Computed values

| compound | space group | theory | result |
|---|---|---|---|
| SiO2 | Cc, No. 9 | r2SCAN | average Bader volume of Si 2.7 Å³; average Bader volume of O 19.0 Å³ |
| MgAg2ZnGa | P3m1 | r2SCAN | average Bader volume of Mg 6.6 Å³; average Bader volume of Ag 23.6 Å³; average Bader volume of Zn 17.6 Å³; average Bader volume of Ga 20.2 Å³ |
| CuPtNb6 | Pm-3, No. 200 | r2SCAN | average Bader volume of Nb 16.1 Å³; average Bader volume of Pt 22.9 Å³; average Bader volume of Cu 16.3 Å³ |
| Ni2SrB2 | Cmcm, No. 63 | r2SCAN | average Bader volume of Sr 20.6 Å³; average Bader volume of Ni 14.7 Å³; average Bader volume of B 12.6 Å³ |
| Fe2BaF7 | P21/c, No. 14 | r2SCAN+U | average Bader volume of Ba 23.5 Å³; average Bader volume of Fe 8.4 Å³; average Bader volume of F 13.7 Å³ |
| Y15Si9C | P63mc, No. 186 | r2SCAN | average Bader volume of Y 17.6 Å³; average Bader volume of Si 34.4 Å³; average Bader volume of C 21.1 Å³ |
| CdMg3Sr2 | R-3m, No. 166 | r2SCAN | average Bader volume of Sr 23.9 Å³; average Bader volume of Mg 28.1 Å³; average Bader volume of Cd 48.8 Å³ |
| SnSb4Te7 | P21/m, No. 11 | r2SCAN+rVV10 | average Bader volume of Sn 29.1 Å³; average Bader volume of Sb 26.9 Å³; average Bader volume of Te 38.9 Å³ |
| AlEuNaH6 | F-43m, No. 216 | r2SCAN | average Bader volume of Na 9.0 Å³; average Bader volume of Eu 19.5 Å³; average Bader volume of Al 4.2 Å³; average Bader volume of H 10.7 Å³ |
| Ga3InPt | P21/m, No. 11 | r2SCAN | average Bader volume of Pt 22.3 Å³; average Bader volume of In 21.4 Å³; average Bader volume of Ga 16.0 Å³ |
| ZnFeF5 | P-1 | r2SCAN+U | average Bader volume of Zn 9.1 Å³; average Bader volume of Fe 7.2 Å³; average Bader volume of F 14.3 Å³ |
| C2H8AgAsF6N2 | Pnma, No. 62 | r2SCAN+rVV10 | average Bader volume of Ag 22.4 Å³; average Bader volume of C 7.5 Å³; average Bader volume of As 5.0 Å³; average Bader volume of N 12.6 Å³; average Bader volume of H 5.1 Å³; average Bader volume of F 15.3 Å³ |
| RhAcLi2H8 | P-3m1, No. 164 | r2SCAN | average Bader volume of Li 3.5 Å³; average Bader volume of Ac 24.4 Å³; average Bader volume of Rh 17.2 Å³; average Bader volume of H 8.8 Å³ |
| Cs2ScGaSe4 | Fddd | r2SCAN+rVV10 | average Bader volume of Cs 41.0 Å³; average Bader volume of Sc 11.9 Å³; average Bader volume of Ga 14.5 Å³; average Bader volume of Se 42.8 Å³ |
| C10H14N2O3 | P-1, No. 2 | r2SCAN+rVV10 | average Bader volume of C 9.2 Å³; average Bader volume of H 5.6 Å³; average Bader volume of O 16.2 Å³; average Bader volume of N 9.0 Å³ |
| Y4Cu3Zn | Pmmm | r2SCAN | average Bader volume of Y 16.9 Å³; average Bader volume of Cu 25.3 Å³; average Bader volume of Zn 25.9 Å³ |